Ga2Hf3 (P4/mbm, No. 127), lattice parameters set to Hf3Si2 values
functional: MS-B86bl
calculated band-gap energy: 0.00 eV

Co2NiRu3TiW (I212121, No. 24), external pressure of 2 GPa
functional: r²SCAN
maximum distance from Ru to its first-shell neighbors: 2.683 Å
ΔV/V0: -0.713 %

SiTiZr (Pnma, No. 62), lattice parameters set to ZrNiSi values
functional: r²SCAN
calculated band-gap energy: 0.00 eV

F4KLa (P4/mmm, No. 123)
functional: WC
remark: doubtful
mh* (harmonic average over directions): 2.645 mₑ

Br3CoK (P63/mmc, No. 194), ↑↓↑↓ spin stacking of (0001) planes
functional: GGA-PBEsol
mean atomic volume: 26.6 Å³ per atom

chalcopyrite AgGaS2 (I-42d)
functional: GGA-PBEsol
strong-absorption onset (α = 10 μm⁻¹): 2.448 eV
optical reflectivity at a wavelength of 589 nm: 26.67 %
n at 589 nm: 3.108
extinction coefficient at 589 nm: 0.276
n at 193 nm: 2.415
extinction coefficient at 193 nm: 1.888
lab value: refractive index = 2.4 (chalcopyrite)

AlLu2O6Y (R-3, No. 148)
functional: GGA-PBEsol
electron effective mass m*: 0.44 mₑ

ScTaZn4 (P63mc, No. 186)
functional: HISS
density of states N(E) averaged over approximately EF ± 0.4 eV: 0.742 states/eV per atom

ruthenium(VIII) oxide (C2/c, No. 15)
functional: rev-vdW-DF2
electron effective mass m*: 2.44 mₑ

AgCu2Fe (I-4m2, No. 119)
functional: LDA
remark: without LO-TO splitting
highest-frequency Γ mode without LO–TO splitting: 261 cm-1

trilithium niobate (I-42m, No. 121)
functional: MACE-MPA-0+D3(BJ) (machine-learned potential)
elastic stiffness coefficient c44: 46.73 GPa
Poisson's ratio (Hill): 0.293
longitudinal sound velocity vl (polycrystalline): 5.827 km/s
transverse wave speed cT in a polycrystalline solid: 3.154 km/s
Debye temperature ΘD from the average sound velocity: 464.9 K

Ge2Hf2SiTi3Zr (Amm2, No. 38), lattice parameters set to ZrNb2Ti3Ge2Si values
functional: r²SCAN
mean nearest-neighbour (NN) spacing: 2.623 Å
average distance from the Hf site to its 11 nearest neighbors: 2.922 Å

GeInTe3 (R-3, No. 148)
functional: PET-MAD-S 1.6+D3(BJ) (machine-learned potential)
mean atomic volume: 31.0 Å³ per atom

nickel(II) tungstate (P2/c, No. 13), +4.5% uniaxial strain parallel to [010]
functional: WC
total magnetic moment per atom: 0.33 μ_B/atom

Ni3PdSc4 (R-3m, No. 166), -3% biaxial strain parallel to (0001)
functional: MACE-MPA-0 (machine-learned potential)
strain energy Es: 15.16 meV/atom
average in-plane normal stress (+ tensile, − compressive): -4.990 GPa

AsBiMg6Pd8 (P2/m, No. 10)
functional: r²SCAN
average distance from the Bi site to its 8 nearest neighbors: 2.870 Å